AlBeCuMgS$_{4}$ (P2$_{1}$/c); r²SCAN; density ρ: 2.77 g/cm3; decomposition energy (negative if stable): 83 meV per atom; cohesive energy E$_{c}$: 4.23 eV per atom
Nd4Si2PO8Cl (P21/m), (110) surface; r²SCAN (remark: 4f levels left out); semilocal ionisation potential IP = E$_{vac}$ − E$_{V}$: 4.43 eV; E$_{vac}$ − E$_{CBM}$ (semilocal DFT): 1.91 eV
O$_{7}$RbTl$_{3}$V$_{2}$ (P$\bar{3}$m1); HSE06; theoretical direct band gap: 3.28 eV; theoretical band gap in the presence of spin-orbit coupling: 3.05 eV
BaCaMgTe$_{3}$ (C2/m); r²SCAN+rVV10; theoretical energy gap: 1.84 eV
O$_{8}$Ru$_{2}$Sr (I$\bar{4}$); r²SCAN; shear modulus: 13 GPa; E: 33 GPa
AgCs$_{3}$Sn$_{4}$ (P$\bar{4}$m2); r²SCAN+rVV10; volume per atom: 43.5 Å^3/atom
Ca2Zr3Ta4C8 (P-3m1); r²SCAN; E$_{f}$: -0.69 eV per atom
Co4IrPd4 (P63/mmc); r²SCAN; E$_{f}$: 0.02 eV per atom
Be$_{3}$S$_{2}$Se (Cmc2$_{1}$), P substituting for S; the study of a defect (r²SCAN, along one configuration coordinate); RT width of the acceptor PL band: 0.45 eV; defect electron-phonon coupling strength (Huang-Rhys S): 7.3
BiInTe2 (R-3m); r²SCAN+rVV10; net spin moment: 0.00 μB per atom
LiZn7V7O24(SO4) (P1); r²SCANh; volume per atom: 12.6 Å^3/atom
Ta7V12WS38 (P3); r²SCAN (remark: the magnetic order is undecided); maximum local moment m$_{max}$: 1.55 μB; magnetisation μ$_{0M}$: 0.24 T; unsigned degree of spin polarisation at E$_{F}$: 92 %; min(E$_{non}$-FM) − E$_{FM}$: -1 meV per magnetic atom
Ba2PbTiO6 (Fm-3m), (211) surface; r²SCAN; surface energy σ: 0.93 J m-2
F$_{12}$KrNb$_{2}$ (P$\bar{1}$); r²SCAN+rVV10; density ρ: 3.63 g/cm3; decomposition energy (negative if stable): 17 meV per atom; cohesive energy E$_{c}$: 4.31 eV per atom
BaSnO (P4/nmm), (001) surface; r²SCAN+rVV10 (remark: perhaps lowered by a distortion); surface energy σ: 0.32 J m-2
Al$_{3}$FeO$_{24}$Pb$_{4}$Sr$_{4}$V$_{4}$ (P$\bar{4}$3m); HSE06; maximum local moment m$_{max}$: 4.00 μB; magnetisation μ$_{0M}$: 0.00 T; min(E$_{non}$-FM) − E$_{FM}$: -25 meV per magnetic atom